## Ca2Sb2O8 (P-1)
DFT (r2SCAN) results
electron effective mass for density of states calculations: 1.5 m_e
electron effective density of states (Nc) at 300 K: 4.5e+19 cm⁻³
energy separation to the next conduction band: 1.40 eV
hole effective mass: 11 m_e
hole density-of-states effective mass: 16 m_e
effective density of states in the valence band at 300 K: 1.6e+21 cm⁻³